Calculated properties

When Sn on Ge's site at the 90° Shockley partial in Ge [Fd-3m] (Burgers vector 1/6⟨112⟩, line along ⟨110⟩, glide plane (111), core structure: glide set, with the single-period reconstruction, one defect per 16.1 Å of line) is calculated with r²SCAN, the d_min(Sn–X) in bulk, X = any neighboring atom, charge state 0 is 2.59 angstrom, the Lowdin charge of Sn, bulk defect in charge state 0 is 0.26 e and the ΔV_rel (bulk, q = 0) is 11.0 Å³.

We ran r²SCAN on Sn on Si's site at the antiphase boundary on (110) in SiC [F-43m] (after sliding sideways from the ideal structure, charge 0) and found that its nearest-neighbour distance of Sn at the site closest to the fault plane is 2.082 angstrom, its distance between Sn and its closest neighboring atom, far from the fault is 2.088 angstrom and its relaxation volume far from the fault is 9.6 Å³.